DFT results

r2SCAN meta-GGA predicts that tetragonal SrCaFe2As2F2 (P4mm) (at a temperature of 300 K) has a median free path (heat carriers) of 22 nm, a median speed (heat carriers) of 2.4 km/s and a median lifetime (heat carriers) of 9.2 ps.

r2SCAN meta-GGA gives half-Heusler MgNiBi (F-43m) a vibrational free energy (50 K) of 28 meV/atom, a vibrational free energy (100 K) of 23 meV/atom, a vibrational free energy (200 K) of 2 meV/atom, a vibrational free energy (298 K) of -30 meV/atom, a vibrational free energy (600 K) of -172 meV/atom and a vibrational free energy (1000 K) of -420 meV/atom.

r2SCAN meta-GGA gives the Mg 2p core level of clinopyroxene MgGeO3 (C2/c) (reference: magnesium, in space group 194) a binding energy from the valence band top of 48.13 eV, a binding energy shift of -1.37 eV, an initial state part of the shift of -3.81 eV and a screening part of the shift of 2.44 eV.

r2SCAN meta-GGA gives cubic Sr2Ge (Fm-3m) a highest polar longitudinal frequency of 162 cm-1.